Calculated properties

compound; space group; case; method; remark; result
TiMoN2; P-6; +1% uniaxial strain along [11-20]; PET-OMat-S (machine-learned potential); -; "E(ε) − E(0) 0.989 meV atom⁻¹; longitudinal stress in uniaxial tension (+) or compression (−) 3.098 GPa"
Sc5N4P; I4/m, tetragonal; +2.25% biaxial strain in the (001) plane; DFT-PBE; -; "lattice constant a 7.554 angstrom; cell length c 4.708 angstrom; crystal density 3.855 g/cm³; nearest-neighbor distance averaged over all atoms 2.234 angstrom; minimum first-shell coordination distance d_min of P 2.354 angstrom; longest P bond length in the first coordination shell 2.566 angstrom"
ZnSiN2; P3m1, trigonal; -; PET-OMat-S (machine-learned potential); -; bulk modulus K 162 GPa
GeSiO4; Fmmm; -; DFT (LDA); doubtful; directional harmonic mean hole mass ⟨1/m_h*⟩⁻¹ 1.702 m_e